Computed values

## initially bare Rh(100), after adsorbing 13.9 H per nm², 1.15 nm² cell
r²SCAN+rVV10 results
remark: from a provisional projection; its electronic state is in doubt; r2SCAN+rVV10's magnetism here may be an artefact
mean H-Rh ICOHP (added H bonded to 2 Rh): -2.18 eV
mean H-Rh bond order ICOBI (added H bonded to 2 Rh): 0.34